First-principles data

Formula & Case & Theory & Remark & Result \\
\hline
amorphous phase of Sc$_{2}$O$_{3}$ & one H2 molecule, at one cell's bottleneck, in a ring of 3 Sc and 3 O atoms, centred 1.8 Å from the nearest atom of the undisturbed glass, closest contact H to Sc 1.94 Å, at the transition state & r2SCAN+rVV10 & a learned potential made the glass; for the intact gas, which may also react with the glass & QTAIM charge of the molecule -0.04 e; internuclear distance of the molecule's bond 0.756 Å; displacement of the most displaced atom of the amorphous host 0.24 Å; strain energy stored in the glass 0.46 eV \\
amorphous phase of As$_{2}$Se$_{3}$ & one CH4 molecule, guest at the saddle point, in the migration bottleneck of one glass model, centred 2.2 Å from the nearest atom before gas insertion, tightest contact H to As 2.57 Å & r2SCAN+rVV10 & a learned potential made the glass; one of the path's saddles is unconfirmed, so the barrier may be too low; a lower path may be missing & QTAIM charge of the molecule -0.04 e; maximum intramolecular bond distance 1.094 Å; displacement of the most displaced atom of the amorphous host 1.67 Å; strain energy stored in the glass 1.03 eV \\
amorphous phase of Y$_{2}$O$_{3}$ & one H2 molecule, at one cell's bottleneck, in a ring of 4 Y and 4 O atoms, centred 1.95 Å from the nearest atom of the undisturbed glass, closest contact H to O 1.77 Å, at the transition state & r2SCAN+rVV10 & a learned potential made the glass; for the intact gas, which may also react with the glass & QTAIM charge of the molecule -0.06 e; internuclear distance of the molecule's bond 0.762 Å; displacement of the most displaced atom of the amorphous host 0.20 Å; strain energy stored in the glass 0.16 eV \\
methyl-terminated OSG (SiCOH) with Me/Si = 1.0 (Si$_{22}$C$_{22}$O$_{33}$H$_{66}$ cell) & one Cl2 molecule, guest at the saddle point, in the migration bottleneck of one glass model, centred 1.33 Å from the nearest atom before gas insertion, tightest contact Cl to H 2.53 Å & r2SCAN+rVV10 & the glass is a bond-switching model; for the intact gas, which may also react with the glass; a lower path may be missing & QTAIM charge of the molecule -0.03 e; internuclear distance of the molecule's bond 1.985 Å; displacement of the most displaced atom of the amorphous host 1.64 Å; strain energy stored in the glass 0.68 eV \\